Simulation summary

Formula	Case	Method	Shortest adsorbate-to-substrate Al–Rh bond distance [Å]	Shortest Al_ads–Al_surf distance [Å]	r(Al–C) within the adsorbate [Å]	Longest C-H bond length in the adsorbate [Å]
Al(CH₃)₂/RhAl(110) adsorption system (Al/Rh-terminated, 3.0 CH₂CHCH₂/nm² preadsorbed)	1.01 nm² cell	rev-vdW-DF2	2.62	3.00	2.00	1.11